## ScHf5Zr2 [Fmm2, #42]
r2SCAN results
free-carrier plasma frequency: 3.50 eV
rms Fermi velocity ⟨v_F²⟩^(1/2): 4.15 ×10⁵ m/s
bulk resistivity × electron mean free path: 17.3 ×10⁻¹⁶ Ω m²
ωp,min: 3.13 eV
plasma frequency along the direction where it is highest: 3.73 eV
product of bulk resistivity and mean free path (ρ0λ) along the optimal axis: 15.9 ×10⁻¹⁶ Ω m²

## Zr2GeAs3 [P-4m2, #115]
r2SCAN results
free-carrier plasma frequency: 3.86 eV
rms Fermi velocity ⟨v_F²⟩^(1/2): 6.03 ×10⁵ m/s
bulk resistivity × electron mean free path: 22.2 ×10⁻¹⁶ Ω m²
ωp,min: 1.76 eV
plasma frequency along the direction where it is highest: 4.57 eV
product of bulk resistivity and mean free path (ρ0λ) along the optimal axis: 16.2 ×10⁻¹⁶ Ω m²

## FeRh5 [C2/m, #12]
r2SCAN results
free-carrier plasma frequency: 5.56 eV
rms Fermi velocity ⟨v_F²⟩^(1/2): 3.94 ×10⁵ m/s
bulk resistivity × electron mean free path: 7.00 ×10⁻¹⁶ Ω m²
ωp,min: 4.21 eV
plasma frequency along the direction where it is highest: 7.08 eV
product of bulk resistivity and mean free path (ρ0λ) along the optimal axis: 4.75 ×10⁻¹⁶ Ω m²

## KTl3Mn2Cl9 [P-3m1, #164]
r2SCAN+U+rVV10 results
free-carrier plasma frequency: 0.85 eV
rms Fermi velocity ⟨v_F²⟩^(1/2): 2.35 ×10⁵ m/s
bulk resistivity × electron mean free path: 162 ×10⁻¹⁶ Ω m²
ωp,min: 0.12 eV
plasma frequency along the direction where it is highest: 1.04 eV
product of bulk resistivity and mean free path (ρ0λ) along the optimal axis: 109 ×10⁻¹⁶ Ω m²

## CaRuGe [P4/nmm]
r2SCAN results
free-carrier plasma frequency: 2.19 eV
rms Fermi velocity ⟨v_F²⟩^(1/2): 3.38 ×10⁵ m/s
bulk resistivity × electron mean free path: 37.2 ×10⁻¹⁶ Ω m²
ωp,min: 1.06 eV
plasma frequency along the direction where it is highest: 2.58 eV
product of bulk resistivity and mean free path (ρ0λ) along the optimal axis: 27.7 ×10⁻¹⁶ Ω m²

## Fe2Co [I4/mmm, #139]
r2SCAN results
free-carrier plasma frequency: 6.65 eV
rms Fermi velocity ⟨v_F²⟩^(1/2): 8.15 ×10⁵ m/s
bulk resistivity × electron mean free path: 10.4 ×10⁻¹⁶ Ω m²
ωp,min: 6.62 eV
plasma frequency along the direction where it is highest: 6.66 eV
product of bulk resistivity and mean free path (ρ0λ) along the optimal axis: 9.90 ×10⁻¹⁶ Ω m²

## Sc6As3PS2 [C2/m, #12]
r2SCAN results
free-carrier plasma frequency: 4.21 eV
rms Fermi velocity ⟨v_F²⟩^(1/2): 6.83 ×10⁵ m/s
bulk resistivity × electron mean free path: 19.5 ×10⁻¹⁶ Ω m²
ωp,min: 4.15 eV
plasma frequency along the direction where it is highest: 4.25 eV
product of bulk resistivity and mean free path (ρ0λ) along the optimal axis: 18.8 ×10⁻¹⁶ Ω m²

## orthorhombic Ni3Sn2
r2SCAN results
free-carrier plasma frequency: 3.55 eV
rms Fermi velocity ⟨v_F²⟩^(1/2): 3.49 ×10⁵ m/s
bulk resistivity × electron mean free path: 15.0 ×10⁻¹⁶ Ω m²
ωp,min: 2.95 eV
plasma frequency along the direction where it is highest: 4.31 eV
product of bulk resistivity and mean free path (ρ0λ) along the optimal axis: 11.2 ×10⁻¹⁶ Ω m²

## YbNiGe [Pnma, #62]
r2SCAN results
free-carrier plasma frequency: 2.93 eV
rms Fermi velocity ⟨v_F²⟩^(1/2): 2.28 ×10⁵ m/s
bulk resistivity × electron mean free path: 14.3 ×10⁻¹⁶ Ω m²
ωp,min: 2.20 eV
plasma frequency along the direction where it is highest: 3.54 eV
product of bulk resistivity and mean free path (ρ0λ) along the optimal axis: 9.79 ×10⁻¹⁶ Ω m²

## Ho2Cu2In [P4/mbm, #127]
r2SCAN results
free-carrier plasma frequency: 3.92 eV
rms Fermi velocity ⟨v_F²⟩^(1/2): 3.94 ×10⁵ m/s
bulk resistivity × electron mean free path: 13.8 ×10⁻¹⁶ Ω m²
ωp,min: 3.23 eV
plasma frequency along the direction where it is highest: 5.01 eV
product of bulk resistivity and mean free path (ρ0λ) along the optimal axis: 9.39 ×10⁻¹⁶ Ω m²

## Mg5InGa [C2/c]
r2SCAN results
free-carrier plasma frequency: 5.68 eV
rms Fermi velocity ⟨v_F²⟩^(1/2): 8.96 ×10⁵ m/s
bulk resistivity × electron mean free path: 14.8 ×10⁻¹⁶ Ω m²
ωp,min: 5.22 eV
plasma frequency along the direction where it is highest: 6.09 eV
product of bulk resistivity and mean free path (ρ0λ) along the optimal axis: 13.2 ×10⁻¹⁶ Ω m²

## Ag2Au9In [P4/mmm, #123]
r2SCAN results
free-carrier plasma frequency: 7.59 eV
rms Fermi velocity ⟨v_F²⟩^(1/2): 11.7 ×10⁵ m/s
bulk resistivity × electron mean free path: 10.2 ×10⁻¹⁶ Ω m²
ωp,min: 7.58 eV
plasma frequency along the direction where it is highest: 7.60 eV
product of bulk resistivity and mean free path (ρ0λ) along the optimal axis: 10.1 ×10⁻¹⁶ Ω m²